Calculated properties

magnesium cadmium telluride (Mg3CdTe4) (P-43m), point defect Bi(Mg), chemically ordered alloy | DD-RSH-CAM (remark: spin-orbit coupling matters here, and is left out) | transition level above valence band (+1/0) 2.17 eV | transition level below conduction band (+1/0) 1.18 eV | transition level above valence band (0/-1) 2.62 eV | transition level below conduction band (0/-1) 0.74 eV
monoclinic HfO2(010) between TiN(001) electrodes with 3.7 more O per nm², O atom (bonded to 1 Si at 1.69 Å and 3 Hf at 2.28 to 2.50 Å; bonded to the added Si; 4.2 Å into the monoclinic HfO2(010) from the electrode's outer plane) at Si on Hf's site (3.6 Å into the monoclinic HfO2(010) from the electrode's outer plane) in a stack | r2SCAN ΔSCF (remark: atoms' shifts narrowly missed their lab check; one small model of the interface; includes a wider rearrangement of the stack) | core-level O 1s binding-energy shift (relative to the same atom without the defect) 0.82 eV
4H-SiC (P63mc), point defect As(i) | r2SCAN (remark: the guest may have taken a host atom's site; this charge state isn't settled) | Bader charge of the As atom (defect charge +1) -2.01 e
amorphous indium gallium oxide with an atomic In:Ga ratio of 2:1, O atom (bonded to 2 In and 1 Ga; 2.82 Å from the defect) at an O vacancy (charge +2; the missing O was bonded to 4 In; nearest metals In at 2.1 Å, In at 2.2 Å, In at 2.4 Å, In at 2.7 Å and In at 3.2 Å) | r2SCAN (remark: not checked against measurements; a learned potential made the glass; without the cell's charged background, about 0.2 eV higher per unit of positive charge; with the core hole its sign may differ) | initial-state O 1s binding-energy shift (relative to its element's mean in the defect-free film) 0.03 eV | initial-state O 1s binding-energy shift (relative to the same atom without the defect) 0.23 eV
amorphous In-Ga oxide (In:Ga = 3:1), O atom (bonded to 3 In; 1.49 Å from the defect) at interstitial H (charge +1; as a hydroxyl; nearest metals In at 2.4 Å, In at 2.4 Å, In at 2.8 Å, In at 2.9 Å and In at 2.9 Å) | r2SCAN (remark: such values missed their lab check; a learned potential made the glass) | quadrupole coupling C_Q of ¹⁷O 4.21 MHz | field-gradient asymmetry η 0.52
tantalum nitride (Ta2N) (P-31m), point defect P(i), ground-state site, P displaces host N from its site, 6-fold Ta coordination, ejected N off the lattice | r2SCAN (remark: rough, from a coarse k-mesh) | relaxation volume 15.3 Å³
bimolecular gas-phase exchange In(CH3)3 + SiCl(CH3)3 → In(CH3)2Cl + Si(CH3)4 | PW6B95-D3(BJ)//ωB97X-D3(BJ) (remark: not checked against measurements) | reaction enthalpy at 298 K -51.7 kJ/mol
amorphous Ru35W65, melt-quenched, atoms at rest | r2SCAN + Kubo-Greenwood on PBEsol geometries (remark: this method missed its lab check on glasses; one sample is partly crystalline; a learned potential made the glass) | residual resistivity 126 μΩ cm
Σ3 (110) twist grain boundary in rock-salt HfN | PBEsol + Landauer transport (remark: the same calculation in r2SCAN missed its lab check on pure metals' clean boundaries) | specific resistance 2.46 fΩ m² | mean electron reflection probability 74.1 % | Landauer conductance per area 0.3008 ×10¹⁵ S/m²
gallium nitride (GaN), point defect Ta(i), M_tot = 0 μ_B at q = +5, M_tot = 1 μ_B at q = +4 | r2SCAN (remark: the same atoms are lower as another defect; an unsure charge correction; this method missed its lab check) | transition level above valence band (+5/+4) 0.16 eV | transition level below conduction band (+5/+4) 2.20 eV
alpha-Al2O3, Cl(O)-Cl(O) pair, charge +1, spin 1/2, about C1 symmetry, nucleus: Al with 6 O at 1.93 to 2.01 Å, 2.63 Å from the atom with the most spin | HSE06 (remark: this charge is never the stable one; the isotropic part lacks core polarization) | isotropic ²⁷Al hyperfine coupling a 240 MHz | axial ²⁷Al hyperfine coupling b (A∥ = a + 2b) 15.9 MHz
Sb at the bcc Mo Σ13 (510)[001] symmetric tilt boundary, solute concentration at the boundary of 1 atom/0.76 nm² | PBEsol (remark: only its sign in r2SCAN was checked against measurements) | Rice-Wang change in the work of separation per solute atom (negative if embrittling) (solute left where the cleavage finds it) -1.91 eV
zirconium silicide (ZrSi2) (Cmcm), point defect S(i), other low-lying configuration, S substitutes for a kicked-out Si, 3 Si and 4 Zr nearest neighbours, Si sublattice distorted, 0.42 Å off nearest ideal Si site | RPBE on rescaled r2SCAN geometries (remark: not checked against measurements) | relative energy (above r2SCAN's most stable site, which has S next to 3 Si and 4 Zr, host Si displaced off the lattice sites; without zero-point energy) 0.10 eV
MgZn7Se8 (F-43m), Ir on Mg's site, an ordered alloy | r2SCAN | Bader charge of the Ir atom (defect charge +2) 0.29 e | Bader charge of the Ir atom (defect charge 0) 0.23 e | Bader charge of the Ir atom (defect charge -1) 0.02 e
clean (111) surface of iridium, band of the antisymmetric N-C stretch of CH3 bonded to N (mixed with the rock of CH3 bonded to N; the 3rd highest in wavenumber of 3 such; 3 modes per cell) at the reacting site after the step Ti(NMe2)4 → Ti(NMe2)3* + NMe2*, 1.0 nm² supercell | r2SCAN+rVV10 (remark: the product may have lower forms) | mean length of the stretching bonds 1.467 Å | Cartesian force constant between the bond's two atoms (along the bond) 17.7 eV/Å² | share of the named motion in the band 50 %
gas-phase protolysis MoO2(acac)2 + HCOOH → MoO2(HCOO)(acac) + Hacac, Hacac: acetylacetone (enol), acac: acetylacetonate | ωB97X-D3(BJ) | Mo-O distance (new bond in the first product) 2.05 Å | Mo-O Mayer bond order (new bond in the first product) 0.95 | Hirshfeld charge on the Mo in the first product 0.95 e | H-O distance (new bond in the second product) 1.01 Å | H-O Mayer bond order (new bond in the second product) 0.86
cubic La2O3 (Ia-3), point defect P(i) | HSE06 | distance from the P atom to its nearest neighbour, O (charge +5) 1.54 Å | distance from the P atom to its nearest neighbour, O (charge +3) 1.61 Å | distance from the P atom to its nearest neighbour, O (charge +1) 1.67 Å | distance from the P atom to its nearest neighbour, O (charge -1) 1.76 Å | distance from the P atom to its nearest neighbour, La (charge -3) 2.65 Å
one selenium atom on free-standing monolayer hexagonal BN with a B monovacancy whose 3 surrounding atoms are replaced by O | r2SCAN+rVV10 (remark: barely checked against measurements) | binding energy (at its deepest site, against the free atom, positive if bound) 0.49 eV | energy relative to an adatom on the pristine sheet (at its deepest site) -0.04 eV
β-Ga2O3 (C2/m), Zr(Ga)-V(Ga) pair, on Ga bonded to 4 O at 1.84 Å on average and Ga bonded to 4 O at 1.84 Å on average, magnetization 2 μB per cell at charge +2 and 1 μB per cell at charge +1 | DD-r2SCAN (remark: the same atoms are lower as another defect; one charge is never the lowest (negative U); the pair isn't bound at some charges) | mass-weighted displacement ΔQ between the charge states (+2/+1) 6.99 amu^½ Å | largest displacement of an atom between the charge states (+2/+1) 0.69 Å
glassy In2O3, O atom (bonded to 4 In; 2.74 Å from the defect) at an O vacancy holding two H (charge +2; as one H on metal and a hydroxyl; the missing O was bonded to 4 In; nearest metals In at 2.0 Å, In at 2.3 Å, In at 2.4 Å, In at 2.9 Å and In at 4.0 Å) | LAK on r2SCAN geometries (remark: such values missed their lab check; a learned potential made the glass) | quadrupole coupling C_Q of ¹⁷O 1.79 MHz
Y-Mg-Cu compound YMg2Cu9 (P63/mmc), crystal structure from r2SCAN | HSE06 + Boltzmann transport with a constant mean free path (remark: the same calculation in r2SCAN missed its lab check; so anisotropic that a polycrystal's value can lie far from the mean) | ordinary weak-field Hall coefficient at 295 K (negative if electron-like) (field along a) 1.19 ×10⁻¹⁰ m³/C | ordinary weak-field Hall coefficient at 295 K (negative if electron-like) (field along c) 0.329 ×10⁻¹⁰ m³/C | ordinary weak-field Hall coefficient at 295 K (negative if electron-like) (averaged over directions) 0.900 ×10⁻¹⁰ m³/C
β-Si3N4, O(N)-Si(N) pair, charge -1, spin 1/2, on the N site with 3 Si at a mean 1.74 Å and the N site with 3 Si at a mean 1.74 Å, about C1 symmetry, nucleus: Si with 3 Si at 2.17 to 2.19 Å, part of the defect, 2.54 Å from the atom with the most spin | PBEsol on HSE06 geometries | net spin on the atom (in its Voronoi cell) 0.114 electrons
a shorted capacitor of wurtzite Al0.67Sc0.33N (0001) between Ru(0001) electrodes, 8 cation planes thick, ordered alloy with zigzag chains of the rarer cation, hcp Ru strained to fit the film, abrupt single-domain model, with 1/3 N added for each outermost cation at its top interface, polarized away from the top interface | RPBE on r2SCAN+rVV10 geometries (remark: not checked against measurements) | shift of the top interface's electron barrier from the stoichiometric interface's 0.50 eV
a bilayer of PtSSe (S-Pt-Se from the bottom) on GaS in AbbA BaC stacking, sites lettered from the bottom, anions in capitals, strained to a common lattice | r2SCAN+rVV10 (remark: not checked against measurements) | valence band maximum relative to the vacuum above (at 0.23 of the way from Γ to K) -5.489 eV | share of the valence band maximum on layer 1 from the bottom 49 % | share of the valence band maximum on layer 2 from the bottom 51 % | conduction band minimum relative to the vacuum above (at 0.75 of the way from Γ to K) -4.151 eV | share of the conduction band minimum on layer 1 from the bottom 1 % | share of the conduction band minimum on layer 2 from the bottom 99 %